Relaxed structures from a DFT study of Sn on Nb's site at the 1/2⟨111⟩ edge dislocation in Nb (Im-3m)

They can include metastable forms and reference structures, such as a clean host or a free molecule. Learned potentials proposed many of the starting structures, and made any amorphous part.

The defect in the dipole's cell (Nb413Sn), relaxed in PBEsol with the first 230 atoms held:
414
Lattice="32.6508 0 0 0.5205 27.8185 -2.6723 0 0 8.0168" pbc="T T T"
Nb 25.284 17.039 -1.354
Nb 22.582 17.095 -1.353
Nb 23.793 21.912 -1.389
Nb 20.648 22.086 -1.402
Nb 17.668 22.239 -1.383
Nb 23.89 26.363 -1.35
Nb 20.927 26.477 -1.362
Nb 17.927 26.644 -1.361
Nb 14.924 26.809 -1.356
Nb 19.906 17.304 -1.349
Nb 17.246 17.505 -1.334
Nb 26.84 26.405 -1.327
Nb 3.302 5.685 -0.053
Nb 6.39 5.885 -0.086
Nb 21.847 19.557 -0.133
Nb 19.237 19.814 -0.052
Nb 19.835 24.319 -0.05
Nb 24.354 0.816 -0.009
Nb 21.44 0.858 -0.006
Nb 27.271 0.87 -0.011
Nb 18.482 0.978 -0.004
Nb 15.481 1.141 0.003
Nb 12.477 1.31 0.004
Nb 21.5 5.403 -0.008
Nb 24.36 5.384 -0.013
Nb 27.224 5.407 -0.016
Nb 18.624 5.462 0.002
Nb 30.104 5.469 -0.021
Nb 0.351 5.561 -0.037
Nb 15.724 5.557 0.021
Nb 12.765 5.692 0.037
Nb 21.573 10.046 -0.038
Nb 24.371 10.016 -0.019
Nb 27.172 10.042 0.006
Nb 18.805 10.137 -0.041
Nb 29.946 10.129 0.016
Nb 16.091 10.279 -0.03
Nb 13.425 10.468 -0.014
Nb 24.377 14.71 -0.019
Nb 21.621 14.776 -0.034
Nb 27.14 14.761 -0.001
Nb 18.927 14.946 -0.017
Nb 16.256 15.135 0.001
Nb 24.396 19.438 -0.031
Nb 25.882 24.14 0.009
Nb 22.866 24.154 -0.032
Nb 16.822 24.494 -0.044
Nb 9.659 5.895 0.06
Nb 4.67 8.166 1.25
Nb 7.227 8.385 1.241
Nb 20.5 3.145 1.339
Nb 23.394 3.094 1.328
Nb 26.281 3.11 1.319
Nb 17.57 3.249 1.349
Nb 29.187 3.184 1.31
Nb 32.135 3.3 1.299
Nb 2.482 3.455 1.286
Nb 5.515 3.633 1.29
Nb 8.533 3.694 1.328
Nb 20.587 7.726 1.312
Nb 23.418 7.691 1.316
Nb 26.255 7.699 1.328
Nb 29.085 7.746 1.334
Nb 17.778 7.8 1.318
Nb 31.895 7.833 1.331
Nb 15.009 7.916 1.344
Nb 2.006 7.959 1.305
Nb 20.691 12.442 1.295
Nb 23.449 12.367 1.309
Nb 26.223 12.377 1.333
Nb 28.975 12.471 1.346
Nb 17.977 12.588 1.302
Nb 15.299 12.77 1.318
Nb 23.482 17.05 1.316
Nb 26.185 17.077 1.317
Nb 20.791 17.225 1.321
Nb 18.135 17.444 1.333
Nb 24.929 21.908 1.348
Nb 21.684 22.006 1.252
Nb 18.651 22.197 1.285
Nb 21.92 26.427 1.311
Nb 24.873 26.358 1.333
Nb 27.831 26.449 1.347
Nb 18.929 26.586 1.311
Nb 15.924 26.755 1.314
Nb 14.587 3.4 1.363
Nb 11.556 3.588 1.361
Nb 12.324 8.103 1.392
Nb 9.76 8.363 1.449
Nb 22.695 19.476 2.53
Nb 31.067 5.497 2.647
Nb 1.327 5.598 2.631
Nb 4.307 5.744 2.611
Nb 7.445 5.911 2.619
Nb 22.504 10.029 2.639
Nb 19.723 10.1 2.63
Nb 16.988 10.227 2.637
Nb 22.532 14.739 2.639
Nb 19.82 14.884 2.649
Nb 20.125 19.745 2.602
Nb 17.428 19.921 2.644
Nb 20.848 24.253 2.623
Nb 17.82 24.44 2.623
Nb 22.415 0.834 2.666
Nb 25.322 0.824 2.663
Nb 19.474 0.93 2.667
Nb 28.252 0.904 2.662
Nb 16.484 1.085 2.673
Nb 13.477 1.254 2.675
Nb 19.585 5.438 2.669
Nb 22.454 5.392 2.662
Nb 25.314 5.388 2.658
Nb 28.182 5.424 2.655
Nb 16.697 5.521 2.687
Nb 13.761 5.641 2.702
Nb 10.708 5.841 2.738
Nb 25.306 10.019 2.662
Nb 28.101 10.064 2.683
Nb 30.86 10.171 2.688
Nb 14.311 10.4 2.653
Nb 11.655 10.622 2.663
Nb 25.303 14.714 2.66
Nb 17.146 15.073 2.667
Nb 25.23 19.433 2.723
Nb 23.873 24.131 2.653
Nb 26.89 24.174 2.693
Nb 5.519 8.267 3.889
Nb 22.733 21.94 3.919
Nb 21.468 3.121 4.008
Nb 24.356 3.092 3.997
Nb 27.246 3.13 3.988
Nb 18.552 3.208 4.018
Nb 30.165 3.218 3.98
Nb 0.478 3.348 3.967
Nb 15.587 3.345 4.031
Nb 12.568 3.525 4.036
Nb 6.523 3.672 3.973
Nb 9.539 3.677 4.014
Nb 21.529 7.71 3.985
Nb 24.364 7.689 3.992
Nb 27.2 7.711 4.003
Nb 18.711 7.77 3.987
Nb 30.025 7.771 4.008
Nb 0.172 7.871 3.996
Nb 15.926 7.873 4.006
Nb 2.905 8.016 3.965
Nb 13.208 8.029 4.043
Nb 8.07 8.384 3.988
Nb 21.606 12.408 3.969
Nb 24.373 12.36 3.989
Nb 27.144 12.4 4.012
Nb 18.876 12.534 3.97
Nb 16.19 12.708 3.986
Nb 24.383 17.029 3.989
Nb 21.682 17.154 3.994
Nb 19.022 17.378 4
Nb 16.354 17.561 4.016
Nb 19.643 22.148 3.95
Nb 16.693 22.278 3.967
Nb 22.907 26.388 3.986
Nb 25.856 26.374 4.014
Nb 19.931 26.53 3.982
Nb 16.925 26.699 3.984
Nb 10.613 8.295 4.126
Nb 26.003 21.923 4.066
Nb 23.555 19.439 5.239
Nb 20.999 19.66 5.246
Nb 23.385 0.819 5.338
Nb 26.294 0.843 5.334
Nb 20.46 0.89 5.339
Nb 29.24 0.946 5.333
Nb 17.484 1.03 5.343
Nb 14.479 1.197 5.348
Nb 20.543 5.418 5.339
Nb 23.407 5.386 5.333
Nb 26.268 5.395 5.329
Nb 29.142 5.445 5.326
Nb 32.032 5.528 5.313
Nb 2.31 5.639 5.299
Nb 5.342 5.82 5.266
Nb 23.437 10.02 5.318
Nb 26.24 10.027 5.343
Nb 20.645 10.069 5.304
Nb 17.893 10.18 5.306
Nb 15.199 10.337 5.321
Nb 12.541 10.544 5.335
Nb 23.452 14.719 5.317
Nb 26.226 14.729 5.34
Nb 20.717 14.826 5.315
Nb 18.036 15.011 5.334
Nb 18.34 19.873 5.304
Nb 24.876 24.126 5.34
Nb 21.859 24.197 5.301
Nb 18.825 24.383 5.294
Nb 15.83 24.543 5.306
Nb 17.661 5.49 5.352
Nb 14.746 5.596 5.37
Nb 11.752 5.76 5.393
Nb 8.58 5.912 5.356
Nb 29.026 10.093 5.359
Nb 31.768 10.217 5.36
Nb 26.088 19.455 5.444
Nb 31.147 3.257 6.648
Nb 1.477 3.4 6.634
Nb 3.794 8.084 6.621
Nb 6.368 8.347 6.551
Nb 22.526 12.383 6.646
Nb 19.78 12.485 6.64
Nb 22.432 3.104 6.676
Nb 25.318 3.097 6.667
Nb 19.529 3.174 6.687
Nb 28.215 3.155 6.657
Nb 16.581 3.294 6.699
Nb 13.58 3.459 6.709
Nb 10.547 3.64 6.699
Nb 7.53 3.692 6.659
Nb 19.647 7.746 6.658
Nb 22.473 7.699 6.658
Nb 25.31 7.691 6.669
Nb 28.143 7.726 6.677
Nb 16.848 7.834 6.669
Nb 30.961 7.8 6.679
Nb 1.093 7.912 6.66
Nb 14.101 7.968 6.701
Nb 8.903 8.386 6.742
Nb 25.299 12.364 6.67
Nb 28.062 12.431 6.688
Nb 17.082 12.647 6.652
Nb 14.409 12.833 6.669
Nb 11.458 8.194 6.768
Nb 27.978 17.199 -1.355
Nb 30.635 17.412 -1.365
Nb 0.678 17.585 -1.378
Nb 3.413 17.724 -1.368
Nb 6.22 17.725 -1.393
Nb 14.758 22.344 -1.365
Nb 9.024 22.44 -1.351
Nb 11.882 22.413 -1.356
Nb 6.175 22.491 -1.38
Nb 11.956 26.946 -1.354
Nb 14.549 17.657 -1.322
Nb 9.007 17.79 -1.342
Nb 11.797 17.754 -1.322
Nb 27.052 21.978 -1.276
Nb 30.104 22.17 -1.314
Nb 33.052 22.272 -1.326
Nb 3.298 22.353 -1.334
Nb 29.824 26.548 -1.327
Nb 32.828 26.709 -1.334
Nb 3.168 26.865 -1.346
Nb 6.12 26.98 -1.347
Nb 9.037 27.008 -1.349
Nb 30.231 0.994 -0.014
Nb 0.578 1.15 -0.024
Nb 3.583 1.311 -0.031
Nb 6.559 1.44 -0.03
Nb 9.507 1.445 -0.003
Nb 32.67 10.268 0.012
Nb 2.692 10.447 0.001
Nb 5.355 10.668 -0.002
Nb 10.76 10.689 -0.008
Nb 8.059 10.79 -0.005
Nb 29.84 14.923 -0.013
Nb 32.513 15.109 -0.026
Nb 2.558 15.29 -0.031
Nb 13.568 15.303 0.014
Nb 5.292 15.405 -0.028
Nb 10.835 15.42 0.012
Nb 8.06 15.464 -0.01
Nb 29.537 19.784 0.025
Nb 32.223 19.929 -0.01
Nb 2.33 20.035 -0.028
Nb 16.512 19.963 -0.017
Sn 5.235 20.1 -0.019
Nb 8.145 20.13 -0.011
Nb 10.943 20.112 -0.002
Nb 13.719 20.061 -0.003
Nb 28.913 24.284 0.028
Nb 31.933 24.455 0.019
Nb 2.254 24.584 0.001
Nb 13.863 24.628 -0.031
Nb 5.173 24.694 -0.003
Nb 8.062 24.723 -0.01
Nb 10.951 24.709 -0.022
Nb 26.936 19.527 0.104
Nb 31.681 12.626 1.341
Nb 1.708 12.811 1.33
Nb 4.394 12.992 1.315
Nb 12.625 12.957 1.338
Nb 7.132 13.101 1.32
Nb 9.905 13.089 1.341
Nb 28.863 17.275 1.318
Nb 31.523 17.473 1.306
Nb 1.571 17.622 1.298
Nb 15.456 17.612 1.348
Nb 4.311 17.687 1.326
Nb 7.121 17.81 1.306
Nb 9.924 17.793 1.343
Nb 1.352 22.313 1.338
Nb 15.724 22.313 1.301
Nb 7.098 22.42 1.318
Nb 9.957 22.427 1.323
Nb 12.835 22.397 1.319
Nb 30.823 26.605 1.343
Nb 1.175 26.767 1.33
Nb 4.159 26.916 1.321
Nb 12.937 26.906 1.318
Nb 7.096 26.998 1.321
Nb 10.003 26.994 1.319
Nb 12.717 17.728 1.356
Nb 28.096 22.056 1.379
Nb 31.088 22.212 1.358
Nb 4.225 22.46 1.361
Nb 1.58 1.202 2.643
Nb 4.579 1.36 2.639
Nb 0.751 15.17 2.645
Nb 6.21 15.443 2.639
Nb 3.35 20.057 2.597
Nb 14.841 24.587 2.637
Nb 11.917 24.685 2.646
Nb 31.23 1.04 2.652
Nb 10.491 1.407 2.675
Nb 7.542 1.463 2.65
Nb 0.912 10.32 2.68
Nb 3.577 10.522 2.67
Nb 6.257 10.724 2.669
Nb 8.96 10.78 2.668
Nb 28.045 14.808 2.669
Nb 30.73 14.985 2.654
Nb 3.45 15.303 2.656
Nb 14.467 15.253 2.684
Nb 11.751 15.391 2.687
Nb 8.995 15.454 2.669
Nb 27.783 19.626 2.746
Nb 30.432 19.845 2.689
Nb 0.546 19.97 2.652
Nb 14.654 20.034 2.668
Nb 6.199 20.115 2.732
Nb 9.018 20.127 2.667
Nb 11.844 20.101 2.676
Nb 29.926 24.347 2.701
Nb 32.926 24.504 2.688
Nb 3.212 24.662 2.692
Nb 6.14 24.703 2.658
Nb 9.031 24.734 2.657
Nb 3.492 3.519 3.958
Nb 29.882 12.518 4.018
Nb 32.577 12.689 4.011
Nb 2.6 12.877 4.001
Nb 13.519 12.896 4.003
Nb 5.298 13.042 3.988
Nb 8.056 13.112 4
Nb 10.82 13.058 4.017
Nb 27.086 17.131 3.988
Nb 29.749 17.35 3.986
Nb 32.419 17.532 3.973
Nb 2.498 17.684 3.971
Nb 13.637 17.697 4.025
Nb 5.262 17.762 3.976
Nb 8.055 17.808 3.993
Nb 10.867 17.778 4.019
Nb 29.107 22.118 4.04
Nb 32.069 22.245 4.026
Nb 2.332 22.335 4.007
Nb 5.2 22.413 3.998
Nb 8.052 22.429 3.996
Nb 10.924 22.423 3.991
Nb 13.799 22.37 3.984
Nb 28.823 26.499 4.019
Nb 31.825 26.659 4.014
Nb 2.178 26.814 4.002
Nb 13.929 26.862 3.99
Nb 5.142 26.951 3.995
Nb 8.062 27.003 3.993
Nb 10.977 26.974 3.99
Nb 4.264 20.082 5.246
Nb 32.228 1.096 5.323
Nb 2.583 1.258 5.315
Nb 5.571 1.408 5.311
Nb 11.484 1.363 5.348
Nb 8.524 1.465 5.333
Nb 1.804 10.382 5.349
Nb 4.464 10.597 5.341
Nb 9.86 10.74 5.339
Nb 7.158 10.772 5.338
Nb 28.946 14.862 5.336
Nb 31.623 15.049 5.323
Nb 1.65 15.228 5.315
Nb 4.377 15.385 5.321
Nb 7.15 15.418 5.308
Nb 9.917 15.442 5.35
Nb 31.34 19.892 5.341
Nb 1.464 20.003 5.32
Nb 15.587 20.002 5.334
Nb 9.948 20.122 5.342
Nb 12.785 20.084 5.337
Nb 9.991 24.721 5.325
Nb 12.887 24.66 5.316
Nb 7.118 24.756 5.316
Nb 15.365 15.196 5.351
Nb 12.663 15.35 5.361
Nb 28.651 19.712 5.388
Nb 7.115 20.118 5.381
Nb 27.902 24.223 5.371
Nb 30.932 24.403 5.369
Nb 1.261 24.552 5.354
Nb 4.2 24.652 5.353
Nb 4.505 3.581 6.631
Nb 30.784 12.571 6.689
Nb 0.817 12.749 6.681
Nb 3.493 12.938 6.668
Nb 11.727 13.009 6.688
Nb 6.21 13.077 6.662
Nb 8.987 13.104 6.683

The defect in the perfect supercell (Nb215Sn), relaxed in PBEsol with the first 40 atoms held:
216
Lattice="22.6749 0 0 11.3375 20.8283 4.0084 0 0 8.0168" pbc="T T T"
Nb 14.172 0 0
Nb 15.117 0 2.672
Nb 15.117 9.257 2.672
Nb 9.448 13.886 2.672
Nb 12.282 13.886 2.672
Nb 15.117 13.886 2.672
Nb 17.951 13.886 2.672
Nb 14.172 2.314 4.008
Nb 14.172 6.943 4.008
Nb 14.172 11.571 4.008
Nb 22.675 16.2 4.008
Nb 25.509 16.2 4.008
Nb 28.344 16.2 4.008
Nb 13.227 0 5.345
Nb 13.227 9.257 5.345
Nb 10.393 13.886 5.345
Nb 13.227 13.886 5.345
Nb 16.061 13.886 5.345
Nb 18.896 13.886 5.345
Nb 24.565 18.514 5.345
Nb 27.399 18.514 5.345
Nb 12.282 11.571 6.681
Nb 15.117 11.571 6.681
Nb 20.785 16.2 6.681
Nb 23.62 16.2 6.681
Nb 26.454 16.2 6.681
Nb 29.288 16.2 6.681
Nb 14.172 9.257 8.017
Nb 11.338 13.886 8.017
Nb 14.172 13.886 8.017
Nb 17.006 13.886 8.017
Nb 25.509 18.514 8.017
Nb 13.227 11.571 9.353
Nb 16.061 11.571 9.353
Nb 21.73 16.2 9.353
Nb 24.565 16.2 9.353
Nb 27.399 16.2 9.353
Nb 30.233 16.2 9.353
Nb 23.62 18.514 10.689
Nb 26.454 18.514 10.689
Nb 5.666 0.007 0.003
Nb 8.507 -0.001 0
Nb 11.34 -0.001 0.001
Nb 17.006 -0.001 -0.001
Nb 19.839 0 0
Nb 4.714 2.325 1.327
Nb 7.549 2.314 1.339
Nb 10.394 2.309 1.34
Nb 13.23 2.314 1.337
Nb 16.061 2.315 1.334
Nb 18.89 2.312 1.337
Nb 21.721 2.309 1.337
Nb 7.549 6.938 1.336
Nb 10.392 6.948 1.342
Nb 13.228 6.943 1.337
Nb 18.891 6.948 1.337
Nb 21.722 6.952 1.338
Nb 1.864 2.246 1.367
Nb 24.538 7.009 1.365
Nb 23.624 4.63 2.617
Nb 3.782 0.006 2.662
Nb 9.449 0 2.672
Nb 12.281 0 2.673
Nb 17.951 0 2.67
Nb 20.779 -0.001 2.673
Nb 6.622 4.628 2.674
Nb 9.451 4.627 2.679
Nb 12.284 4.628 2.673
Nb 15.117 4.628 2.672
Nb 17.951 4.631 2.679
Nb 20.795 4.629 2.668
Nb 6.624 9.259 2.67
Nb 9.449 9.257 2.674
Nb 12.28 9.256 2.672
Nb 17.95 9.259 2.671
Nb 20.779 9.26 2.673
Nb 23.604 9.296 2.69
Nb 26.456 9.253 2.663
Nb 23.619 13.886 2.672
Nb 29.29 13.886 2.672
Nb 3.803 4.626 2.752
Nb 2.835 2.305 4.011
Nb 5.659 2.317 4.006
Nb 8.505 2.314 4.009
Nb 11.343 2.314 4.008
Nb 17.003 2.314 4.007
Nb 19.839 2.316 4.008
Nb 22.685 2.318 4.01
Nb 5.658 6.939 4.006
Nb 8.504 6.941 4.009
Nb 11.341 6.943 4.009
Nb 17.001 6.944 4.008
Nb 19.838 6.944 4.008
Nb 22.684 6.941 4.011
Nb 25.508 6.953 4.004
Nb 8.506 11.573 4.008
Nb 11.34 11.572 4.009
Nb 17.004 11.574 4.008
Nb 19.838 11.575 4.007
Nb 22.674 11.573 4.006
Nb 25.508 11.576 4.007
Nb 28.342 11.57 4.008
Nb 11.336 16.197 4.009
Nb 14.171 16.197 4.009
Nb 17.007 16.198 4.009
Nb 19.84 16.203 4.011
Nb 31.178 16.201 4.007
Nb 7.565 -0.002 5.344
Nb 10.394 -0.001 5.345
Nb 16.064 0.001 5.345
Nb 18.894 0.001 5.343
Nb 7.549 4.629 5.348
Nb 10.393 4.627 5.338
Nb 13.227 4.629 5.344
Nb 16.06 4.629 5.343
Nb 18.893 4.63 5.337
Nb 21.722 4.63 5.342
Nb 24.541 4.631 5.264
Nb 7.564 9.258 5.344
Nb 10.392 9.257 5.346
Nb 16.063 9.257 5.344
Nb 18.895 9.258 5.344
Nb 21.72 9.262 5.343
Nb 27.415 9.297 5.324
Nb 7.558 13.887 5.345
Nb 21.728 13.889 5.345
Nb 24.563 13.89 5.344
Nb 27.399 13.886 5.342
Nb 10.387 18.51 5.341
Nb 13.226 18.508 5.342
Nb 16.062 18.511 5.344
Nb 18.896 18.515 5.345
Nb 21.73 18.514 5.345
Nb 30.229 18.511 5.345
Nb 1.887 0.005 5.353
Nb 4.719 4.627 5.399
Nb 24.562 9.252 5.354
Nb 26.478 7.012 6.648
Nb 3.805 2.248 6.651
Nb 6.621 2.306 6.678
Nb 9.453 2.31 6.679
Nb 12.284 2.314 6.682
Nb 15.116 2.314 6.679
Nb 17.952 2.309 6.675
Nb 20.795 2.32 6.68
Nb 23.628 2.328 6.689
Nb 6.622 6.948 6.679
Nb 9.454 6.945 6.68
Nb 12.283 6.942 6.682
Nb 15.114 6.943 6.68
Nb 17.951 6.949 6.676
Nb 20.795 6.943 6.677
Nb 23.629 6.932 6.689
Nb 6.62 11.575 6.684
Nb 9.453 11.574 6.681
Nb 17.951 11.572 6.68
Nb 20.786 11.571 6.68
Nb 23.619 11.575 6.68
Nb 26.455 11.578 6.682
Nb 9.448 16.199 6.68
Nb 12.283 16.2 6.683
Nb 15.118 16.196 6.681
Nb 17.953 16.198 6.68
Nb 12.267 20.788 6.701
Nb 17.961 20.824 6.682
Nb 22.675 0.006 8.017
Sn 2.834 4.629 8.016
Nb 5.746 4.623 8.02
Nb 8.549 4.628 8.02
Nb 11.337 4.628 8.016
Nb 14.172 4.628 8.017
Nb 17.008 4.63 8.017
Nb 19.795 4.629 8.013
Nb 22.597 4.634 8.013
Nb 5.669 9.251 8.016
Nb 8.505 9.257 8.016
Nb 11.338 9.258 8.018
Nb 17.004 9.258 8.016
Nb 19.837 9.258 8.017
Nb 22.677 9.25 8.013
Nb 25.51 9.265 8.019
Nb 8.503 13.885 8.018
Nb 19.841 13.883 8.015
Nb 22.674 13.888 8.016
Nb 25.511 13.889 8.016
Nb 28.345 13.888 8.016
Nb 11.339 18.516 8.017
Nb 14.174 18.51 8.018
Nb 17.008 18.514 8.018
Nb 19.843 18.511 8.019
Nb 22.677 18.512 8.018
Nb 28.341 18.514 8.016
Nb 31.175 18.512 8.017
Nb 4.715 6.929 9.344
Nb 21.725 11.573 9.346
Nb 24.565 11.579 9.349
Nb 16.077 20.791 9.334
Nb 16.06 6.944 9.352
Nb 7.56 11.571 9.353
Nb 10.393 11.571 9.354
Nb 18.892 11.575 9.351
Nb 27.401 11.574 9.352
Nb 10.392 16.199 9.353
Nb 13.227 16.196 9.354
Nb 16.063 16.2 9.353
Nb 18.895 16.199 9.354
Nb 33.057 20.826 9.355
Nb 20.786 13.887 10.688
Nb 26.455 13.89 10.688
Nb 12.28 18.511 10.69
Nb 15.117 18.507 10.693
Nb 17.956 18.513 10.696
Nb 20.789 18.511 10.691
Nb 29.288 18.515 10.688
Nb 32.121 18.514 10.689
Nb 14.171 20.82 12.022
